Compound	System	Method	Remark	Stable charge state across the 4H-SiC band gap [e]
undercoordinated C site (three Si neighbors, one dangling bond) to which F has been added near the boundary between SiO2 and the polar planes of 4H-SiC	0.9 Å inside 4H-SiC from interface 2, SiO2/4H-SiC on the (000-1) C face	HISS	one site in one model; shallow levels aren't counted; a lower structure may be missing	0.00